{"compound": "a-In-Mg-O (In:Mg = 5:1) containing an H_i defect", "system": "charge state q = +1, hydroxyl with r(O–In) = 2.19, 2.22, 2.26 Å and r(H···O) = 1.77 Å to the next O", "method": "r²SCAN", "remark": "a learned potential made the glass; this method's wavenumbers just missed their lab check", "harmonic O-H stretching frequency [1/cm]": 3337, "d_O-H [angstrom]": 0.985, "q_Bader(H) [e]": 0.62}
{"compound": "a-Sn-Zn-O (Sn:Zn = 1:1) containing an H_i defect", "system": "+1 charge, hydroxyl H on an O linked to Zn at 2.01, 2.15 Å and Sn at 2.18 Å, next O at 1.62 Å from H", "method": "r²SCAN", "remark": "a learned potential made the glass; this method's wavenumbers just missed their lab check", "harmonic O-H stretching frequency [1/cm]": 2984, "d_O-H [angstrom]": 1.002, "q_Bader(H) [e]": 0.63}
{"compound": "interstitial H in amorphous In-Al-Zn oxide (In:Al:Zn = 3:1:2)", "system": "charge +1, as a hydroxyl whose O is bonded to In at 2.22 Å, In at 2.23 Å, In at 2.59 Å, with the next O 2.19 Å from H", "method": "r²SCAN", "remark": "a learned potential made the glass; this method's wavenumbers just missed their lab check", "harmonic O-H stretching frequency [1/cm]": 3692, "d_O-H [angstrom]": 0.969, "q_Bader(H) [e]": 0.57}
{"compound": "a-Sn-Zn-O (Sn:Zn = 1:2) containing an H_i defect", "system": "charge state q = -1, hydroxyl with r(O–Zn) = 1.95, 2.02, 2.05 Å and r(H···O) = 1.5 Å to the next O", "method": "r²SCAN", "remark": "a learned potential made the glass; this method's wavenumbers just missed their lab check", "harmonic O-H stretching frequency [1/cm]": 2679, "d_O-H [angstrom]": 1.017, "q_Bader(H) [e]": 0.63}